Simulation summary

Task: estimate the GGA-PBEsol result for the (110) surface of Ti2RuNiGe2 [Pmn21] (9.7 Å film).
Answer: surface energy 2.11 J/m²

Q: What does HSE give for CaNi2O5(100) surface [Pmmn] (8.9 Å slab) (remark: doubtful: it includes the strain energy of another functional's geometry)?
A: The surface energy is 0.86 J/m².

Q: What does DFT-LDA give for the (100) surface of UAsTe [P4/nmm] (6.1 Å film)?
A: The surface energy is 1.25 J/m².

Task: estimate the PET-OMat-S+D3(BJ) (machine-learned potential) result for BaCuAs(100) surface [I41md] (6.6 Å slab).
Answer: surface energy 1.06 J/m²

Q: What does rMS-RPBEl give for the (10-10) surface of NaN3 [R-3m] (8.4 Å film) (remark: doubtful: it includes the strain energy of another functional's geometry)?
A: The surface energy is 0.36 J/m².

Q: What does r²SCAN+rVV10 give for the (10-10) surface of Hf2Ni4ZnAl [P-3m1] (7.0 Å film)?
A: The surface energy is 2.86 J/m².

Task: estimate the r²SCAN result for CaTiN2(100) surface [Pmmn] (7.2 Å slab).
Answer: surface energy 1.31 J/m²

Q: What does r²SCAN give for ordered Cs0.5Na2.5Bi(11-20) surface [P3m1] (10.9 Å slab) (remark: doubtful: it includes the strain energy of another functional's geometry)?
A: The surface energy is 0.31 J/m².